DFT results

We ran DFT-LDA on Pb3Ge2Sn (Imm2) and found that its elastic Debye temperature θ_D is 170.4 K.

When OsPt2 (P-3m1) is calculated with HSE06 hybrid DFT, the electronic DOS in a window of about ±0.2 eV centered on the Fermi energy is 0.832 states/eV per atom and the average Fermi velocity is 5.645 10⁵ m/s.